Calculated properties

1. VWO₄ [Cmmm, no. 65], spins ferromagnetic: DFT (PBE) length of lattice vector a 6.644 Å, unit cell dimension b 6.853 Å, cell length c 2.862 Å, density 7.615 g/cc, average nearest-neighbour interatomic distance 1.966 Å